[AM05] Cs2Te3 (space group Cmc21), +2% uniaxial strain along [100]: mean electron effective mass = 0.45 electron masses
[DFT-PBEsol] La2Pt3ZnSb4 (space group P-4m2): volume = 22.6 Å³ per atom
[r²SCAN+D3(BJ)] GeTe2 (germanium ditelluride) (space group P21/c): density = 5.448 g/cm³, mean distance to the nearest neighbour = 2.600 Å, lattice constant a = 7.264 Å, lattice constant b = 8.354 Å, lattice constant c = 6.962 Å, β of the conventional cell = 108.9 °
[DFT-r2SCAN] CdAlF5 (space group Immm): volume = 13.1 Å³ per atom